Calculated properties

compound  space group  functional  ρ [g/cm3]  decomposition energy ΔE_d (compound minus competing phases) [meV/atom]  atomization energy per atom [eV atom⁻¹]
PbGe₂O₆  P-31m  r2SCAN+rVV10  7.73  6  4.76